Computed values

Formula	Case	Functional	Remark	Thermodynamic charge transition level ε(+1/0) referenced to the In0.5Ga0.5As valence band maximum [eV]	Thermodynamic charge transition level ε(0/-1) referenced to the In0.5Ga0.5As valence band maximum [eV]
vacant As site near the interface of Al2O3 with As-terminated In0.5Ga0.5As(001)	in the In0.5Ga0.5As, 1.1 Å away from interface 1 with Al2O3, top (001) face, arsenic termination	HISS	one site in one model; one charge is only metastable; the same calculation in HSE06 missed its lab check	1.15	1.32